DFT results

free pair of neutral neon and potassium atoms, lowest-lying state found, unrestricted orbitals by scalar-relativistic r2SCAN -> N↑ − N↓ at 0.4 Å separation 3, N↑ − N↓ at 0.45 Å separation 3, N↑ − N↓ at 0.6 Å separation 1, N↑ − N↓ at 0.7 Å separation 1, N↑ − N↓ at 0.8 Å separation 1, N↑ − N↓ at 0.9 Å separation 1